| formula | symmetry | case | method | remark | surface energy per unit area [J/m²] |
|---|---|---|---|---|---|
| (100) monoclinic Sr2LaTaAs4 surface | C2/m | 7.1 Å film | PET-OMat-S (machine-learned potential) | - | 0.95 |
| PtSeTe | P3m1 | (11-20) surface, 7.8 Å film | GGA-PBEsol | - | 1.00 |
| (11-20) hexagonal SrIn2P2 surface | P6_3/mmc | 4.1 Å film | GGA-PBEsol | - | 0.66 |
| (10-10) cinnabar-type mercury selenide surface | - | 6.2 Å film | GGA-PBEsol | - | 0.34 |
| In3AsSb2 | I-4m2 | (100) surface, 4.5 Å film | r²SCAN | - | 0.40 |
| (001) monoclinic zirconium titanate surface | P2/c | 10.2 Å film | WC | doubtful: it includes the strain energy of another functional's geometry | 1.16 |
| Cd2SnO4 | Pbam | (010) surface, 14.9 Å film | CHGNet 0.3.0+D3(BJ) (machine-learned potential) | - | 0.96 |
| (100) tetragonal digallium pentatelluride surface | I4/m | 7.9 Å film | GGA-PBEsol | - | 0.25 |
| (110) orthorhombic CuZnSn surface | Fmmm | 9.1 Å film | GGA-PBEsol | doubtful: it includes the strain energy of another functional's geometry | 1.04 |
| (11-20) rhombohedral PtCoO2 surface | R-3m | 8.4 Å film | GGA-PBEsol | - | 1.89 |
| PdPb2Sn2 | P2/c | (100) surface, 12.0 Å film | PET-MAD-S 1.6 (machine-learned potential) | - | 0.31 |
| (110) β-LiAg surface | Pm-3m | 8.8 Å film | PBE+D3 | doubtful: it includes the strain energy of another functional's geometry | 1.08 |